First-principles data

crystal, space group, functional, calculated band gap [eV]
HgTaF₆, C2/m, an optimally tuned hybrid with spin-orbit coupling, 7.52